BEEF-vdW gives CdHg2S2Se (R3m) an E_f of -0.25 eV/atom.

PBEsol gives Cd3S2Te (R3m, #160) an E_f of -0.52 eV/atom.